Computed values

ZnTe (F-43m), Mn migration by the interstitial mechanism, zinc-blende, charge +2, unpaired electrons: 5
functional: r2SCAN meta-GGA
migration barrier (in all three dimensions): 0.50 eV

U3TaC4 (P2/c), C migration by the vacancy mechanism, path: the easiest
functional: r²SCAN on a learned potential's paths
migration barrier: 1.72 eV

cuprite copper(I) oxide, Na hopping between interstitial positions, q=+1
functional: RPA+ on r²SCAN's orbitals
remark: this method missed its lab check
migration barrier (in all three dimensions): 0.17 eV

orthorhombic disilicon dinitride oxide, He hopping between interstitial positions, q=0
functional: RPA+ on HSE06's orbitals
remark: this method missed its lab check
migration barrier (along [0 0 1]): 0.24 eV

InP (indium phosphide), Ca hopping between interstitial positions, q=+2
functional: CCSD(T) embedded in RPA+
remark: The region's orbitals weren't clearly set apart from the rest in both structures, so the two regions may not be alike
migration barrier (in all three dimensions): 1.35 eV

ZnSe, Cl migration by the interstitial mechanism, zinc-blende, charge -1
functional: RPA+ on r²SCAN's orbitals
remark: this method missed its lab check
migration barrier (in all three dimensions): 0.87 eV

BiZn2O2(PO4) (Pnma), Zn migration by the vacancy mechanism, charge: 2, path: the easiest
functional: HSE06 on a learned potential's paths
migration barrier: 1.13 eV

CaNb2O4 (Pbcm), Ca vacancy migration, ion charge: 2, path: the easiest
functional: r²SCAN on a learned potential's paths
migration barrier: 0.71 eV